* Pb(BF4)F (space group Cm): r2SCAN volume 14.1 Å³ per atom